Simulation summary

We ran DFT (PBE) on a neutral Ge vacancy (site 1 of 2) in HfZrGe2O8 (I-4) (24-atom cell, from the pure elements) and found that its E_f is 10.4 eV.
We ran DFT (PBEsol) on a neutral Ge vacancy (site 3 of 3) in Ge3Si3N8 (Pm) (28-atom cell, from the pure elements) and found that its E_f is 9.3 eV.